Calculated properties

1. Nb1 Ta1 Ti1 in I4mm: MGGAC DOS within ~0.2 eV of E_F 1.764 states/eV per atom, average Fermi velocity 3.242 10⁵ m/s
2. Se10 Sn4 V1 in C2/m, freestanding sheet, 2-layer-thick film: HSE03 (remark: doubtful: the cells may differ in a second way, such as a distortion that only some of them made, so their differences needn't come from the stated change) highest spin magnetic moment among all atomic sites 1.423 Bohr magnetons
3. S4 Sn1 Zr1 in C2/c, freestanding sheet, 2-layer-thick film: TM EA 5.66 eV
4. Ga1 O8 Ru1 Sr4 in Cmmm, neutral Sr_i defect, calculated in a cell of 28 atoms: DFT-r2SCAN (remark: not the ground state) total spin moment per cell 4 Bohr magnetons, highest spin magnetic moment among all atomic sites 1.202 Bohr magnetons
5. As4 Ga3 In4 P3 in Cm, neutral P_Ga defect (site 1 of 3), 42-atom simulation cell, with respect to the elemental phases: DFT-PBEsol (remark: doubtful: it relaxed to a cell whose proportions differ from the given one's by over 8%) E_form 2.15 eV
6. Al1 Sb2 Ti5 in C2/c: DFT-HSE06 DOS within ~0.4 eV of E_F 0.552 states/eV per atom
7. MgRuO4 in P2/c: DFT-r2SCAN a 4.522 Å, unit-cell edge length b 5.599 Å, c-axis lattice parameter 5.039 Å, crystallographic density D_x 4.933 g/cm3, average distance from each atom to its closest neighbor 1.888 Å, conventional unit-cell parameter β 92.13 deg
8. ZrTiMoCu in F-43m, Cr substituting for Ti, 1 in 8: DFT-r2SCAN (remark: doubtful) total spin moment per cell 3.341 Bohr magnetons
9. Ba2CaPt7B2 in C2/m: DFT-r2SCAN a 9.688 Å, unit-cell edge length b 5.594 Å, c-axis lattice parameter 8.543 Å
10. UAu2Al2 in Cmme, neutral Al-on-U antisite, 30-atom cell: PBEsol+D4 (remark: not the ground state) DOS within ~0.4 eV of E_F 1.457 states/eV per atom, spin polarisation near the Fermi level 64.56 %, total spin moment per cell 12.32 Bohr magnetons, highest spin magnetic moment among all atomic sites 2.264 Bohr magnetons
11. Ga4TeSeS2 in Pm, sheet, 3 layers: rVV10 (remark: doubtful) ionization potential 5.04 eV
12. C1 N2 O3 Ti6 in P-1: DFT-r2SCAN a 3.014 Å, unit-cell edge length b 6.069 Å, c-axis lattice parameter 6.780 Å